Simulation summary

Crystal  Case  Functional  Remark  Shortest F(adsorbate)-H(surface) bond length [angstrom]
θ-TaN(0001) with a full layer of NH in the next N sites and adsorbed ClF3  coverage 1.12 per nm², reacted: split into F2Cl (unbound) and HF (with H from the surface, unbound), 1 Cl-F bond opened  vdW-DF2  an idealized termination  0.99